Calculated properties

crystal & symmetry & case & method & electron affinity [eV] \\
\hline
(0001) alpha-quartz germania surface & P3$_{2}$21 & 11.4 Å thick & r2SCAN & 4.3 \\
SnSe$_{2}$ (tin diselenide) & - & two-dimensional (2D) nanosheet & HSE06 & 4.9 \\